Simulation summary

Pb₃CdS₂Se₂ (No. 166); LDA; direction-averaged hole mass mh (harmonic mean): 0.321 m_0
Cs₂RbKF₄ (No. 10), at the lattice parameters of Cs₂RbTlF₄; HSE12s; computed minimum direct band gap: 7.798 eV
Ca₂Pd₃Al (No. 166); MACE-MPA-0 (machine-learned potential); GH: 36.56 GPa; VRH-averaged elastic modulus E: 95.24 GPa; second-order elastic constant C11: 137.3 GPa; second-order elastic constant C12: 45.53 GPa; second-order elastic constant C13: 50.57 GPa; second-order elastic constant C33: 158.2 GPa
Cs₂MgICl₃ (No. 71); PET-OMAD-S (machine-learned potential) (remark: doubtful: the cell and its end members may not have kept one structure); mixing enthalpy with respect to I4/mmm Cs₂MgCl₄ and I4/mmm Cs₂MgI₄: 59.68 meV/atom